At the PET-MAD-S 1.6 (machine-learned potential) level, the (110) surface of fluorite-type CoSi2 [Fm-3m, No. 225] (slab thickness = 7.5 Å) shows a surface energy of 1.83 J/m².
At the MACE-MPA-0 (machine-learned potential) level, the (001) surface of MoCr2Ge6 [C222, No. 21] (slab thickness = 20.0 Å) shows a surface energy of 0.77 J/m².
At the DFT (PBEsol) level, the (11-20) surface of Pb2SSe [R-3m, No. 166] (slab thickness = 4.2 Å) shows a surface energy of 0.26 J/m².
At the DFT (PBE) level, the (11-20) surface of C2Si [P3m1, No. 156] (slab thickness = 5.9 Å) shows a surface energy of 1.30 J/m².